an intermediate of the gas-phase ligand exchange ZrF4 + AlH3 → ZrHF3 + AlH2F, singlet, with both the old and the new bonds / ωB97X-D3(BJ) / d(Zr–F) for the bond broken by the reaction: 2.14 Å / Mayer bond order of the Zr–F bond broken in the reaction: 0.38 / d(Al–H) for the bond broken by the reaction: 1.72 Å / Mayer bond order of the Al–H bond broken in the reaction: 0.49 / d(Zr–H) for the bond formed by the reaction: 2.02 Å / MBO of the Zr–H bond that forms in the reaction: 0.46
(001)-oriented monoclinic HfO₂ between (001)-oriented TaN electrodes, Ta atom (bonded to 4 N at 2.12 to 2.25 Å and 1 O at 2.28 Å; in the electrode's outer plane) in a stack / LAK ΔSCF on r2SCAN geometries (remark: atoms' shifts narrowly missed their lab check; one small model of the interface; the stack has a lower, rebuilt form) / Ta 4f core-level shift relative to the free TaF₅ molecule (solid BE from E_F, molecular BE from E_vac): -12.05 eV / ΔE_B(Ta 4f) relative to the mean line inside the electrode: -0.18 eV
monoclinic HfO2 (P21/c), interstitial B, net spin 1 μB at charge -2 and 0 μB at charge -3, in a metastable form at charge -3 / DD-r2SCAN (remark: one charge is never the lowest (negative U); such barriers missed their lab check, and real ones can be far lower) / classical electron capture barrier at charge -2 from the configuration coordinate diagram: 0.01 eV / Marcus barrier height for electron trapping at the defect with charge -2: 0.01 eV
RhH(CO)₂(ads) → Rh(CO)₂(ads) + H(ads) on the Rh(111) surface / harmonic transition-state theory on RPBE//rev-vdW-DF2 / log10(k_1/s⁻¹), forward step, T = 200 °C: 11.7 / log10(k_1/s⁻¹), forward step, T = 300 °C: 12.0 / log10(k_1/s⁻¹), forward step, T = 400 °C: 12.3 / log10 of the reverse rate coefficient in s⁻¹ per surface site at 300 °C, for unit coverages of the reacting species: 10.9
AlCl₂⁻ formation by electron attachment to gas-phase AlCl₃ with loss of a neutral chlorine atom / CCSD(T)//ωB97X-D3(BJ) (remark: not checked against measurements) / reaction threshold energy from thermochemistry at 0 K: 2.62 eV
outward diffusion of H at the Ni-terminated δ-Ni2Si(100) surface, axes b < a < c, 1.9 H atoms/nm², from its most stable site up to 2.15 Å deep to that on the surface / RPBE on rescaled rev-vdW-DF2 geometries (remark: not checked against measurements) / energy barrier for the entire pathway, neglecting zero-point vibrational energy: 0.15 eV
low-density a-InGaZnO₄ model with ρ = 4.75 g·cm⁻³, Zn atom (neighbours O at 1.96, 2.01, 2.02 and 2.03 Å; nearest metal Zn at 2.80 Å; 5.07 Å from the defect) at an O vacancy holding one H (charge 0; as H on metal; the missing O was bonded to 1 In, 1 Ga and 1 Zn; nearest metals In at 1.8 Å, Zn at 2.0 Å, Ga at 2.3 Å, In at 3.7 Å and Zn at 4.1 Å) / HSE06 on r2SCAN geometries (remark: not checked against measurements; a learned potential made the glass; the isotropic part lacks core polarization; this form is never the stable one in HSE06) / Fermi contact term a_iso for ⁶⁷Zn: 8.6 MHz / ⁶⁷Zn hyperfine tensor eigenvalue closest to zero: 7.9 MHz / intermediate-magnitude principal value of the ⁶⁷Zn hyperfine tensor: 8.0 MHz / principal ⁶⁷Zn hyperfine coupling constant of largest magnitude: 9.9 MHz
wurtzite gallium(III) nitride (P6₃mc, no. 186), Naᵢ diffusion, path: the lowest for long-range travel along one line, charge +1 / DFT-PBEsol (remark: not checked against measurements) / activation energy for migration: 2.33 eV / migration volume (positive if pressure raises the barrier): 4.8 Å³ / dE_m/dε for in-plane biaxial strain, (001) plane (ε > 0 in tension): -198 meV/% / dE_m/dε (uniaxial stress ∥ [100], tensile ε > 0): -67 meV/%
amorphous InGaZnO_x (In/Ga/Zn molar ratio 1/1/4), O atom (bonded to 2 In and 2 Zn; to 2 In and 1 Zn without the defect; 2.41 Å from the defect) at interstitial H (charge -1; as a hydroxyl; nearest metals Zn at 2.5 Å, In at 2.5 Å, Zn at 2.6 Å, Zn at 2.6 Å and In at 2.7 Å) / HSE06 on r2SCAN geometries (remark: such values missed their lab check; a learned potential made the glass; it may ionize in a larger cell; metals trap two of the electrons, and in HSE06 such forms are almost never as stable as charge +1; includes a lasting rearrangement of the glass; the sign means little, as η is near 1) / ¹⁷O QCC (C_Q): -1.86 MHz
reaction Pt(acac)2(g) + 3 SiH2Cl2(g) → PtSi(s) + 2 CH3C(O)CHCCH2(g) + 2 SiCl2(g) + H2(g) + 2 HCl(g) + 2 H2O(g), acac: acetylacetonate / ωB97M(2) with measured sublimation enthalpies and rev-vdW-DF2's formation energy of the solid (remark: the same calculation in ωB97M-V missed its lab check) / reaction enthalpy at 298 K: 5.16 eV
gas-phase reaction B(OEt)3 → B(OH)(OEt)2 + C2H4 / transition-state theory on ωB97M(2)//PBE0-D3(BJ) (remark: not checked against measurements) / base-10 logarithm of the high-pressure limiting rate constant (in s⁻¹) at 200 °C: -16.6 / base-10 logarithm of the high-pressure limiting rate constant (in s⁻¹) at 300 °C: -11.2 / base-10 logarithm of the high-pressure limiting rate constant (in s⁻¹) at 400 °C: -7.4
rupture of the Si–N bond of Si(NHSiH₃)₂F-NHSiH₃ (a molecular model of silicon nitride) by the OH⁻ anion together with the N(CH₃)₄⁺ cation in water, 3 further explicit waters, etchant at 1 mol/L, its parts already together, associative path / PBE0-D3(BJ)/SMD//B3LYP-D4 (remark: this method missed its lab check; ωB97M-V's Si-N barriers are far below those from measured etch rates) / maximum Gibbs energy rise from the reactants or any minimum to a later transition state at 25 °C: 37.9 kJ mol⁻¹ / per-bond log10 TST rate (rate in s⁻¹) for 1 M preassociated etchant at T = 25 °C: 6.1
diffusion of the O self-interstitial along the (-111) twin boundary in monoclinic ZrO2, charge -2 / DFT-HSE06 (remark: not checked against measurements; no finite-size charge correction; the two grains differ in potential) / barrier height for diffusive migration along [101]: 1.41 eV / E_a for in-plane migration perpendicular to [101]: 1.41 eV / migration barrier along the easiest direction, referenced to bulk: 1.19 eV
a single Cl adatom on monolayer MoS2 / transition-state theory on PBEsol (remark: the same calculation in r2SCAN+rVV10 missed its lab check on barriers; the prefactor is assumed, and may be tenfold off) / hopping rate per path in the easiest direction at 25 °C: 2.5e+08 s⁻¹ / hopping rate per path in the easiest direction at 100 °C: 2.4e+09 s⁻¹ / hopping rate per path in the easiest direction at 250 °C: 3.4e+10 s⁻¹ / hopping rate per path in the easiest direction at 400 °C: 1.6e+11 s⁻¹
atomic Si adlayer on Co(0001), 0.85 nm² cell / rev-vdW-DF2 / Φ at 18.8 adsorbates per nm²: 4.66 eV / mean Bader charge per adsorbate at 18.8 per nm²: 0.12 e
oxygen interstitial (O_i) in a-In-Ga-Zn-O with In:Ga:Zn = 3:1:1, charge 0, as a peroxide ion, with O bonded to In at 2.23 Å, In at 2.26 Å, and O bonded to In at 2.08 Å, Ga at 2.14 Å / DFT-r2SCAN (remark: a learned potential made the glass) / internuclear separation of the bonded O–O pair: 1.488 Å / highest harmonic vibrational frequency of the defect atoms (host fixed): 874 1/cm / average partial charge of that oxygen from Bader analysis: -0.71 e